Computed values

formula & symmetry & method & HgTe–MgTe mixing energy (F-43m endmembers as reference) [meV per atom] \\
\hline
MgHgTe2 & P-4m2 & HSE & 9.039 \\